crystal, space group, case, theory, result
MoPt5Cu4, P4/mmm, +1% biaxial strain in the (001) plane, EAM (force field), "E_strained − E_unstrained 0.959 meV/atom; average in-plane normal stress (+ tensile, − compressive) 1.127 GPa"
Ca2AuO2Cl, R-3m, ε_biax = +1% in the (0001) plane, MACE-MPA-0+D3(BJ) (machine-learned potential), "E_strained − E_unstrained 1.499 meV/atom; average in-plane normal stress (+ tensile, − compressive) 1.267 GPa"
TlSe-type InGaSe2, I4/mcm, "+3.6% biaxial strain in the (001) plane, other dimensions held", optPBE-vdW, "E_strained − E_unstrained 10.85 meV/atom; average in-plane normal stress (+ tensile, − compressive) 1.707 GPa"
V3Ta5, P4/mmm, ε_biax = +1% in the (001) plane, PET-OMat-S (machine-learned potential), "E_strained − E_unstrained 1.717 meV/atom; average in-plane normal stress (+ tensile, − compressive) 1.670 GPa"
Fe3Co2, P-3m1, -4.5% biaxial strain in the (0001) plane, PET-OMat-S (machine-learned potential), "E_strained − E_unstrained 46.69 meV/atom; average in-plane normal stress (+ tensile, − compressive) -13.04 GPa"
YPt2Sn, P63/mmc, +1.5% uniaxial strain along [1-100], PET-OMAD-S (machine-learned potential), E_strained − E_unstrained 1.998 meV/atom; uniaxial stress σ (positive in tension) 2.050 GPa
hafnium pentatelluride, Cmcm, -4.5% axial strain in the [100] direction, SCAN+rVV10, E_strained − E_unstrained 15.98 meV/atom; uniaxial stress σ (positive in tension) -3.175 GPa
FeRh3Al2, P4/mmm, ε_biax = -2.4% in the (001) plane, DFT (PBEsol), "E_strained − E_unstrained 13.91 meV/atom; average in-plane normal stress (+ tensile, − compressive) -6.675 GPa"
GeSi7, Cm, +1.6% biaxial strain in the (010) plane, Tersoff (force field), "E_strained − E_unstrained 6.159 meV/atom; average in-plane normal stress (+ tensile, − compressive) 2.976 GPa"
rhombohedral BiFeO3, R3c, -2% biaxial strain in the (11-20) plane, SevenNet-l3i5 (machine-learned potential), "E_strained − E_unstrained 4.800 meV/atom; average in-plane normal stress (+ tensile, − compressive) -2.961 GPa"
AcCd2BiO6, R3, ε_biax = -2.4% in the (0001) plane, MACE-MPA-0 (machine-learned potential), "E_strained − E_unstrained 10.99 meV/atom; average in-plane normal stress (+ tensile, − compressive) -4.672 GPa"
Ca4RuO6, R-3c, -1.6% axial strain in the [0001] direction, MACE-MPA-0 (machine-learned potential), E_strained − E_unstrained 2.100 meV/atom; uniaxial stress σ (positive in tension) -3.230 GPa
silver aluminum sulfide, P3m1, "[1-100], [0001] shear strain component = +4.5%", PET-OMat-S (machine-learned potential), E_strained − E_unstrained 2.147 meV/atom; shear stress σs 0.873 GPa
AlGaTe2, Cm, "+3% biaxial strain in the (001) plane, other dimensions held", rVV10, "E_strained − E_unstrained 13.58 meV/atom; average in-plane normal stress (+ tensile, − compressive) 2.118 GPa"
AlWTiHf2N5, Imm2, -1% axial strain in the [010] direction, PET-OMat-S (machine-learned potential), E_strained − E_unstrained 1.595 meV/atom; uniaxial stress σ (positive in tension) -5.035 GPa
Ti2CuAl2, I4mm, ε_biax = +1% in the (001) plane, EAM (force field), "E_strained − E_unstrained 0.719 meV/atom; average in-plane normal stress (+ tensile, − compressive) 0.652 GPa"
Sc2TiO, P6_3/mmc, ε_biax = -1% in the (0001) plane, SevenNet-l3i5 (machine-learned potential), "E_strained − E_unstrained 2.142 meV/atom; average in-plane normal stress (+ tensile, − compressive) -2.242 GPa"
Cd5Hg2Te7, R3m, +1.5% biaxial strain in the (0001) plane, Stillinger-Weber (force field), "E_strained − E_unstrained 3.625 meV/atom; average in-plane normal stress (+ tensile, − compressive) 1.123 GPa"
Na2ZnBr4, Cmmm, ε_biax = +1% in the (001) plane, DFT (PBEsol), "E_strained − E_unstrained 0.324 meV/atom; average in-plane normal stress (+ tensile, − compressive) 0.301 GPa"
Cd2Zn4S2TeSe3, Cm, -2% axial strain in the [001] direction, PET-OMAD-S+D3(BJ) (machine-learned potential), E_strained − E_unstrained 1.806 meV/atom; uniaxial stress σ (positive in tension) -1.215 GPa
CeRu2CP, Cmcm, ε_biax = +0.75% in the (001) plane, PET-OMat-S (machine-learned potential), "E_strained − E_unstrained 1.664 meV/atom; average in-plane normal stress (+ tensile, − compressive) 2.321 GPa"
Ge2S3H2, R-3, "+1.5% biaxial strain in the (0001) plane, other dimensions held", rev-vdW-DF2, "E_strained − E_unstrained 0.397 meV/atom; average in-plane normal stress (+ tensile, − compressive) 0.343 GPa"
Pt5Pd2Zn, I4/mmm, -2.4% biaxial strain in the (100) plane, PET-OMAD-S (machine-learned potential), "E_strained − E_unstrained 11.88 meV/atom; average in-plane normal stress (+ tensile, − compressive) -5.904 GPa"
gray arsenic, -, -2% axial strain in the [1-100] direction, r2SCAN+D3(BJ), E_strained − E_unstrained 1.737 meV/atom; uniaxial stress σ (positive in tension) -1.712 GPa